HSE06 hybrid DFT predicts that Co on Ga's site in wurtzite GaN (P63mc) (charge -1, spin 3/2, about C3v symmetry, nucleus: Ga with 4 N at 1.92 to 1.96 Å, 3.16 Å from the atom with the most spin, mean of 3 alike) has a ⁶⁹Ga quadrupolar coupling constant CQ of -10.9 MHz, a quadrupolar asymmetry parameter ηQ of 0.14, a Voronoi spin population of the atom of 0.003 electrons, a local p-channel spin population (PAW-sphere projection) of 0.001 electrons and an atomic d spin population ρd (PAW sphere) of 0.002 electrons.